Calculated properties

PbPoSn2Te2 (I4/mmm), carriers: electrons; HSE06 without spin-orbit coupling, over all directions; effective mass of electrons 0.13 m_e
As8Se3Si6 (P31m), carriers: electrons; HSE06 with spin-orbit coupling where it matters, over all directions; effective mass of electrons 0.35 m_e
α-GeTe (R3m); r2SCAN+rVV10, without spin-orbit coupling; effective mass of electrons 0.17 m_e
ordered GeSe0.25S0.75 (P-1); HSE06 with spin-orbit coupling where it matters, over all directions; effective mass of electrons 0.50 m_e
HfPd2S6 (P-3m1); r2SCAN+rVV10, without spin-orbit coupling, over all directions; effective mass of electrons 0.64 m_e
LiH (Fm-3m); r2SCAN+rVV10, without spin-orbit coupling, over all directions; effective mass of electrons 0.31 m_e
zinc oxide (P4/nmm); r2SCAN+rVV10, without spin-orbit coupling, over all directions; effective mass of electrons 0.23 m_e; vs lab value: ZnO (P63mc): electron mass 0.24 m_e (298 K)
Mg4Se3S (P63/mmc); HSE06 with spin-orbit coupling where it matters, over all directions; effective mass of electrons 0.34 m_e
indium(III) selenide (Cmc21), carriers: electrons; HSE06 with spin-orbit coupling where it matters, over all directions; effective mass of electrons 0.38 m_e; vs lab value: In2Se3 (phase not stated): electron mass 0.24 m_e
Ca2OBr2 (P21/m); r2SCAN, without spin-orbit coupling, over all directions; effective mass of electrons 0.45 m_e
AsGaMgS (R3m); HSE06 with spin-orbit coupling where it matters, over all directions; effective mass of electrons 0.11 m_e
defect chalcopyrite zinc indium telluride, carriers: both; HSE06 with spin-orbit coupling where it matters; effective mass of electrons 0.15 m_e
K2SnSi3O9·H2O (P21/c); r2SCAN, without spin-orbit coupling, over all directions; effective mass of electrons 0.50 m_e
HgZnBe2Te4 (P-4m2); HSE06 with spin-orbit coupling where it matters, over all directions; effective mass of electrons 0.31 m_e
GaGeTe (R-3m), carriers: both; HSE06 with spin-orbit coupling where it matters, over all directions; effective mass of electrons 0.22 m_e
PbS4Sr3 (I4/mmm), carriers: both; HSE06 with spin-orbit coupling where it matters; effective mass of electrons 0.21 m_e
O2SnZn (Pca21), carriers: electrons; HSE06 with spin-orbit coupling where it matters, over all directions; effective mass of electrons 0.74 m_e
AsSScSe2 (P21/m); HSE06 with spin-orbit coupling where it matters, over all directions; effective mass of electrons 0.49 m_e
BeGa2O4 (Pnma), carriers: electrons; HSE06 with spin-orbit coupling where it matters; effective mass of electrons 0.33 m_e
AlCOSc (P-3m1); HSE06 with spin-orbit coupling where it matters, over all directions; effective mass of electrons 0.65 m_e
GeRuS (Pmn21); HSE06 with spin-orbit coupling where it matters, over all directions; effective mass of electrons 0.70 m_e
AgZn2AlSe4 (I-42m); HSE06 with spin-orbit coupling where it matters, over all directions; effective mass of electrons 0.16 m_e
chalcopyrite As2BeGe; HSE06 with spin-orbit coupling where it matters, over all directions; effective mass of electrons 0.37 m_e
PtSSe (R3m); HSE06 with spin-orbit coupling where it matters, over all directions; effective mass of electrons 0.47 m_e
aluminum chloride (R-3c); r2SCAN, without spin-orbit coupling, over all directions; effective mass of electrons 0.70 m_e
Bi2HfO4S (P21/c); r2SCAN+rVV10, without spin-orbit coupling, over all directions; effective mass of electrons 0.28 m_e
lutetium stannate (Fd-3m); r2SCAN, without spin-orbit coupling; effective mass of electrons 0.34 m_e
Cs2Se4Zn3 (Ibam); r²SCAN; effective mass of electrons 0.23 m_e
NH4GeBO4 (Pna21); r2SCAN, without spin-orbit coupling, over all directions; effective mass of electrons 0.51 m_e
Y5Si3O12N (P21/m); r2SCAN, without spin-orbit coupling, over all directions; effective mass of electrons 1.98 m_e
As2Be3Se2Si (P-4m2); HSE06 with spin-orbit coupling where it matters, over all directions; effective mass of electrons 0.44 m_e
CdIn3AsSe4 (P3m1); HSE06 with spin-orbit coupling where it matters, over all directions; effective mass of electrons 0.10 m_e